Relaxed structures from a DFT study of S on C's site at the Si core of the Frank partial of vacancy type in SiC (P63mc)

They can include metastable forms and reference structures, such as a clean host or a free molecule. Learned potentials proposed many of the starting structures, and made any amorphous part.

The defect in the perfect supercell (C383SSi384, charge +1, net moment 1 μB), relaxed in r2SCAN:
768
Lattice="15.992 -20.1532 0 15.992 20.1532 0 0 0 12.3107" pbc="T T T"
S 15.987 -18.278 0.006
Si 18.06 -17.539 0
C 17.792 -15.713 0
Si 15.992 -15.112 0.001
C 10.658 -13.224 0
C 15.993 -13.23 0
C 21.326 -13.225 0
Si 14.211 -12.587 0
Si 19.553 -12.587 0
C 8.883 -10.7 0
C 14.216 -10.698 0
C 19.547 -10.697 0
Si 10.658 -10.073 0
Si 15.992 -10.071 0
Si 21.326 -10.074 0
C 10.661 -8.187 0
C 15.992 -8.186 0
C 21.323 -8.188 0
Si 7.108 -7.56 0
Si 12.438 -7.555 0
Si 17.769 -7.555 0
Si 23.1 -7.557 0
C 7.109 -5.664 0
C 12.439 -5.662 0
C 17.769 -5.662 0
C 23.099 -5.663 0
Si 5.334 -5.045 0
Si 10.662 -5.039 0
Si 15.992 -5.037 0
Si 21.322 -5.039 0
Si 26.651 -5.044 0
C 5.334 -3.154 0
C 10.663 -3.151 0
C 15.992 -3.15 0
C 21.322 -3.151 0
C 26.651 -3.153 0
Si 3.561 -2.53 0
Si 8.887 -2.521 0
Si 14.216 -2.519 0
Si 19.545 -2.519 0
Si 24.872 -2.52 0
C 30.183 -0.66 0
C 3.559 -0.629 0
C 8.887 -0.625 0
C 14.216 -0.625 0
C 19.544 -0.625 0
C 24.875 -0.625 0
Si 5.344 -0.004 0
Si 10.665 -0.002 0
Si 15.992 -0.001 0
Si 21.319 -0.001 0
Si 26.649 -0.001 0
C 5.346 1.886 0
C 10.665 1.887 0
C 15.992 1.887 0
C 21.319 1.887 0
C 26.643 1.89 0
Si 7.125 2.518 0
Si 12.442 2.518 0
Si 17.768 2.518 0
Si 23.093 2.518 0
Si 28.408 2.524 0
C 7.113 4.413 0
C 12.44 4.413 0
C 17.768 4.412 0
C 23.096 4.413 0
C 28.427 4.418 0
Si 5.342 5.042 0
Si 10.665 5.037 0
Si 15.992 5.035 0
Si 21.319 5.037 0
Si 26.641 5.042 0
C 10.663 6.925 0
C 15.992 6.924 0
C 21.321 6.925 0
Si 8.887 7.557 0
Si 14.216 7.554 0
Si 19.544 7.555 0
Si 24.871 7.559 0
C 14.215 9.449 0
C 19.546 9.45 0
C 8.885 9.451 0
Si 10.662 10.073 0
Si 15.992 10.07 0
Si 21.322 10.073 0
C 10.661 11.962 0
C 15.992 11.96 0
C 21.324 11.961 0
Si 12.437 12.588 0
Si 17.77 12.586 0
C 12.437 14.485 0
C 17.771 14.484 0
Si 15.992 15.094 0
C 15.992 16.997 0
Si 14.19 17.587 0
Si 15.993 19.832 0
Si 13.3 -15.089 1.544
C 13.321 -13.214 1.54
C 18.662 -13.216 1.542
Si 11.54 -12.586 1.539
Si 16.883 -12.587 1.541
C 11.548 -10.696 1.539
C 16.881 -10.698 1.538
C 22.212 -10.7 1.539
Si 7.994 -10.077 1.539
Si 13.325 -10.072 1.539
Si 18.659 -10.072 1.539
C 7.996 -8.189 1.539
C 13.327 -8.187 1.539
C 18.657 -8.187 1.539
C 23.988 -8.189 1.539
Si 9.773 -7.556 1.539
Si 15.103 -7.554 1.539
Si 20.435 -7.556 1.539
Si 25.765 -7.56 1.539
C 9.774 -5.663 1.539
C 15.104 -5.662 1.539
C 20.434 -5.662 1.539
C 25.764 -5.665 1.539
Si 7.998 -5.041 1.539
Si 13.327 -5.038 1.539
Si 18.657 -5.038 1.539
Si 23.986 -5.04 1.539
C 2.675 -3.164 1.54
C 7.998 -3.152 1.539
C 13.327 -3.15 1.539
C 18.657 -3.15 1.539
C 23.987 -3.151 1.539
C 29.312 -3.164 1.545
Si 6.224 -2.523 1.54
Si 11.552 -2.519 1.539
Si 16.88 -2.519 1.539
Si 22.209 -2.52 1.539
Si 27.532 -2.527 1.541
C 6.223 -0.627 1.54
C 11.551 -0.625 1.539
C 16.88 -0.625 1.539
C 22.209 -0.625 1.539
C 27.536 -0.629 1.541
Si 2.682 -0.014 1.543
Si 8.003 -0.002 1.539
Si 13.329 -0.001 1.539
Si 18.656 -0.001 1.539
Si 23.983 -0.001 1.539
Si 29.304 -0.014 1.548
C 8.004 1.887 1.54
C 13.328 1.887 1.539
C 18.655 1.887 1.539
C 23.982 1.887 1.539
C 29.275 1.878 1.549
Si 9.781 2.518 1.539
Si 15.105 2.518 1.539
Si 20.43 2.518 1.539
Si 25.752 2.521 1.54
C 4.451 4.417 1.542
C 9.777 4.413 1.539
C 15.104 4.412 1.539
C 20.432 4.413 1.539
C 25.76 4.415 1.54
Si 8.003 5.038 1.539
Si 13.328 5.036 1.539
Si 18.655 5.036 1.539
Si 23.981 5.038 1.539
C 7.998 6.926 1.539
C 13.327 6.924 1.539
C 18.657 6.924 1.539
C 23.985 6.926 1.539
Si 6.224 7.561 1.54
Si 11.551 7.555 1.539
Si 16.88 7.554 1.539
Si 22.208 7.557 1.539
C 11.55 9.45 1.539
C 16.881 9.449 1.539
C 22.21 9.451 1.539
Si 7.998 10.076 1.539
Si 13.327 10.071 1.539
Si 18.657 10.071 1.539
C 13.326 11.961 1.539
C 18.658 11.961 1.539
Si 15.103 12.586 1.539
Si 20.436 12.589 1.539
C 15.102 14.483 1.54
C 20.438 14.484 1.539
Si 13.322 15.099 1.542
Si 18.663 15.098 1.54
C 15.091 -15.708 1.558
Si 18.676 -15.091 1.557
C 0.903 -0.66 1.559
C 2.7 1.883 1.561
Si 4.485 2.523 1.552
Si 16.894 17.587 1.559
Si 14.939 -17.529 1.817
C 16.005 -18.276 3.113
Si 17.781 -17.63 3.09
C 17.77 -15.735 3.078
Si 15.999 -15.088 3.099
C 10.657 -13.223 3.078
C 15.994 -13.213 3.081
C 21.326 -13.224 3.079
Si 14.212 -12.586 3.081
Si 19.552 -12.586 3.082
C 8.883 -10.7 3.078
C 14.215 -10.697 3.078
C 19.547 -10.696 3.079
Si 10.659 -10.074 3.078
Si 15.992 -10.071 3.078
Si 21.326 -10.074 3.078
C 10.661 -8.187 3.078
C 15.992 -8.186 3.077
C 21.323 -8.187 3.078
Si 7.108 -7.56 3.078
Si 12.438 -7.555 3.078
Si 17.769 -7.554 3.078
Si 23.1 -7.557 3.078
C 7.109 -5.665 3.078
C 12.439 -5.662 3.078
C 17.769 -5.662 3.078
C 23.099 -5.663 3.078
Si 5.334 -5.044 3.078
Si 10.662 -5.039 3.078
Si 15.992 -5.037 3.078
Si 21.322 -5.039 3.078
Si 26.65 -5.044 3.079
C 5.334 -3.154 3.078
C 10.663 -3.151 3.078
C 15.992 -3.15 3.078
C 21.322 -3.151 3.078
C 26.65 -3.154 3.079
Si 3.562 -2.527 3.082
Si 8.888 -2.521 3.078
Si 14.216 -2.519 3.078
Si 19.544 -2.519 3.078
Si 24.872 -2.522 3.078
C 3.56 -0.629 3.079
C 8.887 -0.626 3.078
C 14.216 -0.625 3.077
C 19.544 -0.625 3.077
C 24.872 -0.627 3.078
C 30.207 -0.628 3.079
Si 5.341 -0.004 3.08
Si 10.665 -0.002 3.078
Si 15.992 -0.001 3.077
Si 21.319 -0.001 3.078
Si 26.643 -0.003 3.081
C 5.348 1.886 3.087
C 10.666 1.887 3.078
C 15.992 1.887 3.077
C 21.318 1.887 3.078
C 26.634 1.887 3.084
Si 7.124 2.519 3.082
Si 12.442 2.518 3.078
Si 17.767 2.518 3.077
Si 23.092 2.518 3.078
Si 28.4 2.523 3.1
C 7.114 4.414 3.079
C 12.44 4.412 3.078
C 17.768 4.412 3.078
C 23.096 4.413 3.078
C 28.42 4.418 3.081
Si 5.342 5.043 3.083
Si 10.665 5.037 3.078
Si 15.992 5.035 3.078
Si 21.319 5.037 3.078
Si 26.64 5.044 3.08
C 10.663 6.925 3.078
C 15.992 6.924 3.078
C 21.321 6.925 3.078
Si 8.888 7.557 3.078
Si 14.216 7.554 3.078
Si 19.544 7.555 3.078
Si 24.871 7.56 3.078
C 14.215 9.449 3.078
C 19.546 9.45 3.078
C 8.885 9.451 3.078
Si 10.662 10.073 3.078
Si 15.992 10.07 3.078
Si 21.322 10.073 3.078
C 10.661 11.962 3.078
C 15.992 11.96 3.078
C 21.323 11.962 3.078
Si 12.437 12.589 3.079
Si 17.77 12.588 3.078
C 12.436 14.484 3.08
C 17.77 14.484 3.078
Si 15.991 15.098 3.082
C 15.989 16.989 3.085
Si 14.212 17.623 3.081
Si 15.992 20.139 3.091
Si 15.092 -17.628 4.638
C 15.103 -15.734 4.621
Si 13.32 -15.11 4.62
Si 18.665 -15.11 4.621
C 13.325 -13.224 4.617
C 18.66 -13.223 4.617
Si 11.545 -12.592 4.617
Si 16.885 -12.583 4.62
C 11.549 -10.699 4.616
C 16.882 -10.694 4.617
C 22.213 -10.7 4.617
Si 7.994 -10.077 4.617
Si 13.325 -10.072 4.617
Si 18.66 -10.071 4.617
C 7.996 -8.189 4.617
C 13.326 -8.187 4.617
C 18.658 -8.185 4.617
C 23.988 -8.189 4.616
Si 9.773 -7.557 4.617
Si 15.103 -7.554 4.616
Si 20.435 -7.555 4.617
Si 25.764 -7.56 4.617
C 9.774 -5.663 4.617
C 15.104 -5.662 4.616
C 20.434 -5.662 4.616
C 25.763 -5.665 4.617
Si 7.998 -5.041 4.617
Si 13.327 -5.038 4.616
Si 18.657 -5.038 4.616
Si 23.986 -5.04 4.617
C 2.667 -3.154 4.617
C 7.998 -3.152 4.617
C 13.328 -3.15 4.616
C 18.657 -3.15 4.616
C 23.986 -3.152 4.617
C 29.317 -3.155 4.617
Si 6.224 -2.523 4.617
Si 11.552 -2.52 4.616
Si 16.88 -2.519 4.616
Si 22.208 -2.52 4.617
Si 27.537 -2.523 4.617
C 0.891 -0.631 4.619
C 6.223 -0.627 4.618
C 11.552 -0.625 4.616
C 16.88 -0.625 4.616
C 22.208 -0.626 4.617
C 27.538 -0.627 4.616
Si 2.668 -0.001 4.616
Si 8.002 -0.002 4.617
Si 13.329 -0.001 4.616
Si 18.656 -0.001 4.616
Si 23.981 -0.002 4.617
Si 29.311 -0.004 4.623
C 2.672 1.889 4.62
C 8.005 1.886 4.619
C 13.329 1.887 4.616
C 18.655 1.887 4.616
C 23.978 1.887 4.618
C 29.31 1.885 4.623
Si 4.452 2.521 4.621
Si 9.781 2.518 4.617
Si 15.105 2.518 4.616
Si 20.43 2.518 4.616
Si 25.747 2.52 4.621
C 4.446 4.415 4.617
C 9.777 4.413 4.617
C 15.104 4.412 4.616
C 20.432 4.413 4.616
C 25.758 4.414 4.618
Si 8.003 5.038 4.618
Si 13.329 5.036 4.616
Si 18.655 5.036 4.616
Si 23.98 5.039 4.617
C 7.999 6.926 4.617
C 13.327 6.924 4.616
C 18.657 6.924 4.616
C 23.985 6.926 4.617
Si 6.225 7.561 4.617
Si 11.552 7.555 4.616
Si 16.88 7.554 4.616
Si 22.208 7.557 4.617
C 11.55 9.45 4.616
C 16.881 9.449 4.616
C 22.21 9.451 4.617
Si 7.998 10.076 4.617
Si 13.327 10.071 4.617
Si 18.657 10.071 4.617
C 13.326 11.96 4.617
C 18.658 11.961 4.617
Si 15.103 12.587 4.617
Si 20.435 12.591 4.617
C 15.101 14.483 4.618
C 20.435 14.487 4.617
Si 13.325 15.107 4.617
Si 18.659 15.107 4.617
Si 16.883 17.624 4.622
C 15.996 -18.268 6.155
Si 17.775 -17.63 6.155
C 17.77 -15.736 6.155
Si 15.995 -15.104 6.155
C 10.659 -13.226 6.155
C 15.994 -13.219 6.155
C 21.326 -13.225 6.155
Si 14.214 -12.589 6.155
Si 19.551 -12.59 6.155
C 8.884 -10.701 6.155
C 14.215 -10.698 6.155
C 19.547 -10.698 6.155
Si 10.659 -10.075 6.155
Si 15.992 -10.07 6.155
Si 21.325 -10.074 6.155
C 10.661 -8.188 6.155
C 15.992 -8.185 6.155
C 21.323 -8.187 6.155
Si 7.108 -7.559 6.155
Si 12.438 -7.555 6.155
Si 17.769 -7.554 6.155
Si 23.1 -7.558 6.155
C 7.108 -5.664 6.155
C 12.439 -5.662 6.155
C 17.769 -5.661 6.155
C 23.099 -5.663 6.155
Si 5.332 -5.043 6.155
Si 10.663 -5.039 6.155
Si 15.992 -5.037 6.155
Si 21.322 -5.039 6.155
Si 26.651 -5.043 6.155
C 5.332 -3.152 6.155
C 10.663 -3.151 6.155
C 15.992 -3.15 6.155
C 21.321 -3.151 6.155
C 26.651 -3.153 6.155
Si 3.558 -2.522 6.155
Si 8.888 -2.521 6.155
Si 14.216 -2.519 6.155
Si 19.544 -2.519 6.155
Si 24.873 -2.521 6.155
C 3.556 -0.625 6.155
C 8.888 -0.626 6.155
C 14.216 -0.625 6.155
C 19.544 -0.625 6.155
C 24.873 -0.625 6.155
C 30.208 -0.629 6.155
Si 5.336 -0.003 6.155
Si 10.666 -0.002 6.155
Si 15.992 -0.001 6.155
Si 21.318 -0.001 6.155
Si 26.647 -0.001 6.155
C 5.338 1.887 6.155
C 10.667 1.887 6.155
C 15.992 1.887 6.155
C 21.316 1.887 6.155
C 26.642 1.888 6.156
Si 7.117 2.518 6.155
Si 12.443 2.518 6.155
Si 17.767 2.518 6.155
Si 23.089 2.519 6.155
Si 28.415 2.515 6.155
C 7.112 4.413 6.155
C 12.441 4.412 6.155
C 17.768 4.412 6.155
C 23.095 4.413 6.155
C 28.425 4.412 6.155
Si 5.338 5.04 6.155
Si 10.666 5.037 6.155
Si 15.992 5.035 6.155
Si 21.318 5.037 6.155
Si 26.646 5.039 6.155
C 10.663 6.925 6.155
C 15.992 6.924 6.155
C 21.321 6.925 6.155
Si 8.888 7.558 6.155
Si 14.216 7.554 6.155
Si 19.544 7.555 6.155
Si 24.872 7.559 6.155
C 14.215 9.449 6.155
C 19.546 9.45 6.155
C 8.885 9.452 6.155
Si 10.663 10.074 6.155
Si 15.992 10.07 6.155
Si 21.322 10.074 6.155
C 10.661 11.962 6.155
C 15.992 11.96 6.155
C 21.323 11.963 6.155
Si 12.437 12.59 6.155
Si 17.769 12.589 6.155
C 12.437 14.487 6.155
C 17.769 14.486 6.155
Si 15.992 15.104 6.155
C 15.991 16.995 6.155
Si 14.214 17.628 6.155
Si 15.991 20.147 6.155
Si 15.094 -17.629 7.668
C 15.102 -15.735 7.69
Si 13.32 -15.11 7.69
Si 18.665 -15.109 7.69
C 13.325 -13.224 7.693
C 18.66 -13.223 7.694
Si 11.545 -12.592 7.693
Si 16.885 -12.583 7.691
C 11.549 -10.699 7.694
C 16.882 -10.695 7.694
C 22.213 -10.7 7.694
Si 7.994 -10.077 7.694
Si 13.325 -10.072 7.693
Si 18.66 -10.071 7.693
C 7.996 -8.189 7.694
C 13.326 -8.187 7.694
C 18.658 -8.185 7.694
C 23.988 -8.189 7.694
Si 9.773 -7.557 7.694
Si 15.103 -7.554 7.694
Si 20.435 -7.555 7.694
Si 25.764 -7.56 7.694
C 9.774 -5.663 7.694
C 15.104 -5.662 7.694
C 20.434 -5.662 7.694
C 25.764 -5.665 7.694
Si 7.998 -5.041 7.694
Si 13.327 -5.038 7.694
Si 18.657 -5.038 7.694
Si 23.986 -5.04 7.694
C 2.667 -3.154 7.693
C 7.998 -3.152 7.694
C 13.328 -3.15 7.694
C 18.657 -3.15 7.694
C 23.986 -3.152 7.694
C 29.317 -3.155 7.693
Si 6.224 -2.523 7.693
Si 11.552 -2.52 7.694
Si 16.88 -2.519 7.694
Si 22.208 -2.52 7.694
Si 27.538 -2.523 7.693
C 0.89 -0.63 7.691
C 6.223 -0.627 7.692
C 11.552 -0.625 7.694
C 16.88 -0.625 7.694
C 22.208 -0.626 7.694
C 27.538 -0.627 7.694
Si 2.668 -0.002 7.694
Si 8.002 -0.002 7.693
Si 13.329 -0.001 7.694
Si 18.655 -0.001 7.694
Si 23.981 -0.002 7.693
Si 29.311 -0.004 7.687
C 2.671 1.889 7.692
C 8.005 1.886 7.691
C 13.329 1.887 7.694
C 18.655 1.887 7.694
C 23.978 1.887 7.693
C 29.311 1.886 7.689
Si 4.452 2.521 7.689
Si 9.781 2.518 7.693
Si 15.105 2.518 7.694
Si 20.43 2.518 7.694
Si 25.747 2.52 7.689
C 4.446 4.415 7.694
C 9.777 4.413 7.693
C 15.104 4.412 7.694
C 20.432 4.413 7.694
C 25.758 4.414 7.693
Si 8.003 5.038 7.693
Si 13.329 5.036 7.694
Si 18.655 5.036 7.694
Si 23.98 5.039 7.693
C 7.999 6.926 7.694
C 13.327 6.924 7.694
C 18.656 6.924 7.694
C 23.985 6.926 7.694
Si 6.225 7.561 7.693
Si 11.552 7.555 7.694
Si 16.88 7.554 7.694
Si 22.208 7.557 7.694
C 11.55 9.45 7.694
C 16.881 9.449 7.694
C 22.21 9.451 7.694
Si 7.998 10.076 7.694
Si 13.327 10.071 7.694
Si 18.657 10.071 7.694
C 13.326 11.96 7.693
C 18.658 11.961 7.694
Si 15.102 12.587 7.693
Si 20.435 12.591 7.694
C 15.101 14.483 7.692
C 20.435 14.487 7.694
Si 13.325 15.107 7.693
Si 18.659 15.107 7.693
Si 16.883 17.625 7.689
C 16.001 -18.273 9.2
Si 17.78 -17.629 9.22
C 17.77 -15.734 9.233
Si 15.999 -15.089 9.212
C 10.658 -13.223 9.232
C 15.994 -13.214 9.229
C 21.326 -13.224 9.232
Si 14.212 -12.586 9.229
Si 19.553 -12.586 9.228
C 8.883 -10.7 9.233
C 14.215 -10.697 9.232
C 19.548 -10.696 9.232
Si 10.659 -10.074 9.232
Si 15.992 -10.071 9.232
Si 21.326 -10.074 9.232
C 10.661 -8.187 9.233
C 15.992 -8.186 9.233
C 21.323 -8.187 9.233
Si 7.108 -7.56 9.233
Si 12.438 -7.555 9.233
Si 17.769 -7.554 9.233
Si 23.1 -7.557 9.233
C 7.109 -5.665 9.233
C 12.439 -5.662 9.233
C 17.769 -5.662 9.233
C 23.099 -5.663 9.233
Si 5.334 -5.045 9.232
Si 10.662 -5.039 9.233
Si 15.992 -5.037 9.233
Si 21.322 -5.039 9.233
Si 26.65 -5.044 9.232
C 5.334 -3.154 9.232
C 10.663 -3.151 9.233
C 15.992 -3.15 9.233
C 21.322 -3.151 9.233
C 26.65 -3.154 9.231
Si 3.562 -2.527 9.228
Si 8.888 -2.521 9.232
Si 14.216 -2.519 9.233
Si 19.544 -2.519 9.233
Si 24.872 -2.522 9.232
C 3.56 -0.629 9.231
C 8.887 -0.626 9.232
C 14.216 -0.625 9.233
C 19.544 -0.625 9.233
C 24.872 -0.627 9.232
C 30.206 -0.629 9.232
Si 5.342 -0.005 9.23
Si 10.665 -0.002 9.232
Si 15.992 -0.001 9.233
Si 21.319 -0.001 9.233
Si 26.644 -0.004 9.229
C 5.348 1.886 9.223
C 10.666 1.887 9.232
C 15.992 1.887 9.233
C 21.318 1.887 9.233
C 26.634 1.886 9.227
Si 7.124 2.519 9.228
Si 12.442 2.518 9.233
Si 17.767 2.518 9.233
Si 23.092 2.518 9.233
Si 28.397 2.523 9.21
C 7.114 4.414 9.231
C 12.44 4.412 9.233
C 17.768 4.412 9.233
C 23.096 4.413 9.233
C 28.421 4.417 9.23
Si 5.342 5.043 9.227
Si 10.665 5.037 9.232
Si 15.992 5.035 9.233
Si 21.319 5.037 9.233
Si 26.64 5.043 9.23
C 10.663 6.925 9.233
C 15.992 6.924 9.233
C 21.321 6.925 9.233
Si 8.888 7.557 9.233
Si 14.216 7.554 9.233
Si 19.544 7.555 9.233
Si 24.871 7.56 9.232
C 14.215 9.449 9.233
C 19.546 9.45 9.233
C 8.885 9.451 9.233
Si 10.662 10.073 9.233
Si 15.992 10.07 9.233
Si 21.322 10.073 9.232
C 10.661 11.962 9.233
C 15.992 11.96 9.232
C 21.323 11.962 9.232
Si 12.437 12.589 9.232
Si 17.77 12.588 9.232
C 12.436 14.484 9.23
C 17.77 14.484 9.232
Si 15.991 15.098 9.229
C 15.989 16.989 9.225
Si 14.212 17.623 9.229
Si 15.99 20.139 9.219
Si 14.952 -17.536 10.515
C 2.7 1.882 10.749
C 15.091 -15.711 10.753
Si 13.3 -15.09 10.768
Si 18.676 -15.091 10.754
C 13.321 -13.215 10.771
C 18.662 -13.216 10.769
Si 11.541 -12.587 10.771
Si 16.883 -12.587 10.77
C 11.548 -10.697 10.772
C 16.881 -10.698 10.772
C 22.212 -10.7 10.772
Si 7.994 -10.077 10.771
Si 13.325 -10.072 10.771
Si 18.659 -10.072 10.771
C 7.996 -8.189 10.772
C 13.327 -8.187 10.772
C 18.658 -8.187 10.772
C 23.988 -8.189 10.772
Si 9.773 -7.557 10.771
Si 15.103 -7.554 10.772
Si 20.435 -7.556 10.772
Si 25.765 -7.56 10.772
C 9.774 -5.663 10.772
C 15.104 -5.662 10.772
C 20.434 -5.662 10.772
C 25.764 -5.665 10.772
Si 7.998 -5.041 10.771
Si 13.327 -5.038 10.772
Si 18.657 -5.038 10.772
Si 23.986 -5.04 10.772
C 2.675 -3.164 10.77
C 7.998 -3.152 10.772
C 13.327 -3.15 10.772
C 18.657 -3.15 10.772
C 23.987 -3.151 10.772
C 29.312 -3.164 10.765
Si 6.224 -2.523 10.771
Si 11.552 -2.519 10.772
Si 16.88 -2.519 10.772
Si 22.208 -2.52 10.772
Si 27.533 -2.526 10.77
C 0.903 -0.66 10.751
C 6.223 -0.627 10.77
C 11.551 -0.625 10.772
C 16.88 -0.625 10.772
C 22.209 -0.625 10.772
C 27.537 -0.628 10.77
Si 2.683 -0.014 10.767
Si 8.003 -0.002 10.771
Si 13.329 -0.001 10.772
Si 18.656 -0.001 10.772
Si 23.983 -0.002 10.772
Si 29.305 -0.014 10.762
C 8.004 1.887 10.77
C 13.328 1.887 10.772
C 18.655 1.887 10.772
C 23.981 1.887 10.771
C 29.279 1.881 10.758
Si 4.485 2.522 10.758
Si 9.781 2.518 10.771
Si 15.105 2.518 10.772
Si 20.43 2.518 10.772
Si 25.751 2.521 10.771
C 4.451 4.417 10.768
C 9.777 4.413 10.771
C 15.104 4.412 10.772
C 20.432 4.413 10.772
C 25.76 4.415 10.771
Si 8.003 5.038 10.771
Si 13.329 5.036 10.772
Si 18.655 5.036 10.772
Si 23.981 5.039 10.772
C 7.998 6.926 10.772
C 13.327 6.924 10.772
C 18.657 6.924 10.772
C 23.985 6.926 10.771
Si 6.224 7.561 10.771
Si 11.551 7.555 10.772
Si 16.88 7.554 10.772
Si 22.208 7.557 10.772
C 11.55 9.45 10.772
C 16.881 9.449 10.772
C 22.21 9.451 10.771
Si 7.998 10.076 10.772
Si 13.327 10.071 10.772
Si 18.657 10.071 10.771
C 13.326 11.961 10.771
C 18.658 11.961 10.771
Si 15.103 12.586 10.771
Si 20.436 12.589 10.771
C 15.102 14.483 10.771
C 20.438 14.484 10.771
Si 13.322 15.098 10.768
Si 18.663 15.098 10.77
Si 16.894 17.587 10.751
